DFT results

Task: estimate the HSE result for a Ge atom (bonded to 1 H at 1.66 Å and 3 Ge at 2.43 to 2.44 Å; bonded to the added H; 8.2 Å into the Ge from the interface) at interstitial H (charge +1; 7.3 Å into the Ge from the interface) in a stack of GeO₂/Ge(001) interface (remark: one small model of the interface).
Answer: intrinsic-atomic-orbital (IAO) charge of Ge (ground state) 0.18 e

Task: estimate the HISS result for P-vacancy defect near the interface of a pseudomorphically strained In₀.₅Ga₀.₅P epilayer on GaAs(001) (in the In₀.₅Ga₀.₅P, 0.7 Å away from interface 1, site bonded to 3 gallium and 1 indium atoms) (remark: one site in one model; the same calculation in HSE06 missed its lab check).
Answer: effective correlation energy U (charge +2) -0.28 eV and effective correlation energy U (charge +1) 1.13 eV